formula  space group  case  theory  remark  result
Ba2Al7Ge  P-4m2  Sn substituting for Al (site 3 of 5), 1 in 28  r2SCAN  -  density of states N(E) averaged over approximately EF ± 0.4 eV 0.256 states/eV per atom
Ti₂NbPd₈  No. 2  Cu substitutional on Pd (site 1 of 4), 1 in 24  HSE06  -  density of states N(E) averaged over approximately EF ± 0.4 eV 0.400 states/eV per atom
CoNi7Ge4  Pm  Cu substituting for Ni (site 2 of 7), 1 in 14  HSE06  -  density of states N(E) averaged over approximately EF ± 0.4 eV 0.283 states/eV per atom
Rh8Co  I4/mmm  (001) surface, 7.5 Å film  HISS  not the ground state  magnetic moment per atom 1.58 μ_B/atom